Calculated properties

Task: estimate the MACE-MPA-0 (machine-learned potential) result for Fe5WSi4 (space group No. 123).
Answer: bulk modulus 263 GPa

Task: estimate the DFT-r2SCAN result for the point defect Al_{Zn} in ZnTiNb2O8 (space group No. 3) (1 in 4).
Answer: substitution energy E_sub -2.79 eV

Q: What does DFT-PBEsol give for the (10-10) surface of Hf2Mn3Ga (space group P63/mmc) (8.5 Å film)?
A: The magnetization M is 0.28 μB per atom.

Task: estimate the N12 result for VMo3N4 (space group No. 187) (remark: doubtful: it includes the strain energy of another functional's geometry).
Answer: energy relative to the composition-weighted average of MoN and VN in their P-6m2 forms -14.60 meV atom⁻¹

Q: What does PET-OMat-S (machine-learned potential) give for the (110) surface of Mn3Au4 (space group I4/mmm) (7.0 Å film) (remark: not the ground state)?
A: The specific surface energy is 0.87 J m⁻².

Q: What does HISS+SOC give for CdSbO2Cl(010) surface (space group No. 11) (6.0 Å film)?
A: The theoretical minimum direct band gap is 4.147 eV.

Q: What does r2SCAN+SOC give for Ba2CaF6(010) surface (space group No. 71) (8.9 Å film) (remark: doubtful: it includes the strain energy of another functional's geometry)?
A: The specific surface energy is 1.39 J m⁻².

Task: estimate the DFT-PBEsol result for L21 MnCu2Al.
Answer: lattice parameter a 5.847 angstrom, calculated density 6.944 g cm⁻³, average nearest-neighbour interatomic distance 2.532 angstrom and mean bond length at the Cu site for 8-fold coordination 2.532 angstrom
In the lab, it shows a = 5.95 Å (L21, 298 K) and a density of 6.55 g/cm³ (bcc, 298 K).

Task: estimate the DFT (LDA) result for SrCaPtAl(11-20) surface (space group No. 160) (10.8 Å film).
Answer: theoretical energy band gap 0.00 eV

Task: estimate the optB88-vdW result for NbWAlC (space group No. 164).
Answer: D(E) averaged from about 0.4 eV below to about 0.4 eV above EF 0.432 states/eV per atom

Task: estimate the DFT-r2SCAN result for CrTiZrN3(110) surface (space group No. 107) (4.3 Å film).
Answer: D(E) averaged from about 0.2 eV below to about 0.2 eV above EF 0.417 states/eV per atom, spin polarisation in the vicinity of the Fermi level 1.28 % and largest local magnetic moment (spin contribution) 2.812 Bohr magnetons

Q: What does r2SCAN+rVV10 give for a neutral S vacancy (site 3 of 3) in Pt2S3 (space group R-3m) (40-atom cell)?
A: The average outward displacement of the defect's nearest neighbors is 0.039 angstrom and the largest displacement magnitude among host-lattice atoms is 0.354 angstrom.